Computed values

When MgV<sub>13</sub>O<sub>18</sub> (magnesium vanadium oxide) (P1, no. 1) is calculated with r²SCAN+U, the ρ<sub>calc</sub> is 4.69 g cm⁻³ and the E<sub>compound</sub> − E<sub>competing</sub> phases is 77 meV per atom.

When ScZr<sub>2</sub>N<sub>3</sub> (scandium zirconium nitride) (I4/mmm, no. 139) is calculated with r2SCAN meta-GGA, the ρ(300 K) for 8 nm × 8 nm wire (r2SCAN, SOC-corrected where applicable) is 22.8 uOhm cm, the electron Drude lifetime τ<sub>D</sub> at T = 300 K from r2SCAN, with spin–orbit correction if any is 7.1 fs, the ρ<sub>ph</sub>(77 K) from Ziman's formula (r2SCAN, with any SOC correction) is 1.03 uOhm cm, the ħω_p (r2SCAN, incl. any SOC correction) is 6.97 eV, the relative increase in electron-phonon resistivity with temperature at 300 K in r²SCAN (spin-orbit correction included, if any) is 0.450 % per K and the ρ<sub>max</sub>/ρ<sub>min</sub> over crystal directions is 1.32.

We ran r2SCAN meta-GGA on Tb<sub>2</sub>Mg intermetallic (I4/mmm, no. 139) (remark: 4f moments left out) and found that its net magnetization is 0.27 μ_B/atom.

We ran DD-r²SCANH with spin-orbit coupling on zincblende cadmium telluride (F-43m, no. 216) and found that its calculated VBM–CBM gap is 1.59 eV. When it is measured, the band gap is 1.44 eV (298 K).

We ran r²SCAN+D4 on SiSb (C2/m, no. 12) and found that its compression modulus is 26 GPa.

We ran r2SCAN meta-GGA on CdMgGe<sub>2</sub>P<sub>4</sub> (I-4, no. 82) and found that its high-frequency dielectric constant ε<sub>∞</sub> (r2SCAN) is 9.51.

When Mg<sub>3</sub>HfIr<sub>4</sub> intermetallic (P4/mmm, no. 123) is calculated with Eliashberg theory (on r²SCAN's linear response, with PBEsol's spin-orbit correction), the Sommerfeld coefficient γ (r2SCAN, SOC-corrected where applicable) is 7.53 mJ/(mol K²), the superconducting transition temperature from anisotropic Eliashberg theory in r2SCAN, including any correction for spin-orbit coupling is 0.0 K, the electron-phonon coupling constant λ is 0.17, the isotropic Eliashberg T<sub>c</sub> (r2SCAN, SOC-corrected where applicable) is 0.0 K, the λ × mean-squared phonon energy from r2SCAN (SOC correction included, if any) is 52 meV² and the ω<sub>ln</sub> is 13.4 meV.

When K4GeSe4 (Pnma) is calculated with r²SCAN, of the electrons alone, at long wavelengths, the optical birefringence is 0.086 and the refractive index is 1.880.